Simulation summary

We ran rev-vdW-DF2 on Co(iPr-amd)2 adsorbed on Co/Si-terminated CoSi2(110) (iPr-amd: N,N'-diisopropylacetamidinate) and found that its shortest bond from adsorbate Co to surface Si is 2.22 Å, its shortest bond from adsorbate Co to surface Co is 2.49 Å, its shortest bond from adsorbate N to surface Co is 2.02 Å, its longest C-C bond length within the adsorbate is 1.54 Å, its longest Co-N bond length within the adsorbate is 2.26 Å and its longest C-N bond length within the adsorbate is 1.51 Å.